Simulation summary

TiTaNbMo$_6$ (P312) (under biaxial strain of +1.5% in the (0001) plane, other dimensions fixed) was studied in v2-sregTM, where its density of states within about 0.2 eV of the Fermi level equals 0.756 states/eV per atom.

HgS (Pm-3m) was studied in DFT (LDA), where its density of states within about 0.2 eV of the Fermi level equals 0.969 states/eV per atom and its mean Fermi velocity equals 4.524 10⁵ m/s.